{"formula": "Au3SnBiSb", "sg": "Cmcm", "xc": "DFT-r2SCAN", "average distance between Bi and its 6 nearest neighbours [angstrom]": 2.907}
{"formula": "In6Bi3Te2Se", "sg": "C2/m", "xc": "DFT-r2SCAN", "average distance between Bi and its 6 nearest neighbours [angstrom]": 3.095}
{"formula": "In3Bi3S2Se2Te5", "sg": "Cm", "xc": "r2SCAN+D3(BJ)", "average distance between Bi and its 6 nearest neighbours [angstrom]": 2.993, "average distance between In and its 6 nearest neighbours [angstrom]": 2.966}
{"formula": "Bi3SbS4F4", "sg": "Pm", "xc": "r2SCAN+D3(BJ)", "average distance between Bi and its 6 nearest neighbours [angstrom]": 2.613, "average distance between Sb and its 6 nearest neighbours [angstrom]": 2.600}
{"formula": "ordered Bi2Se0.5Te2.5", "sg": "C2/m", "xc": "r2SCAN+D3(BJ)", "average distance between Bi and its 6 nearest neighbours [angstrom]": 3.113}
{"formula": "In2Bi3SbTe2", "sg": "P1", "xc": "DFT-PBEsol", "average distance between Bi and its 6 nearest neighbours [angstrom]": 3.212}
{"formula": "Y4AsBiSb2", "sg": "Cmmm", "xc": "DFT-r2SCAN", "average distance between Bi and its 6 nearest neighbours [angstrom]": 3.163}
{"formula": "GaBiIn2S6", "sg": "Cm", "xc": "r2SCAN+D3(BJ)", "average distance between Bi and its 6 nearest neighbours [angstrom]": 2.801, "average distance between Ga and its 6 nearest neighbours [angstrom]": 2.522}
{"formula": "AgBi3O6", "sg": "P2/m", "xc": "DFT-HSE06", "average distance between Bi and its 6 nearest neighbours [angstrom]": 2.427}